PBE run on Ge11Si3 [Cm] finished: lattice parameter a = 6.974 Å, lattice parameter b = 4.025 Å, unit cell dimension c = 23.13 Å
r²SCAN run on GaAl2AsSb2 [Cm], neutral Ga-on-As antisite, 30-atom cell finished: calculated widest DOS gap near the Fermi level E_F = 0.851 eV, calculated energy of the lowest unoccupied state relative to the highest occupied state = 0.000 eV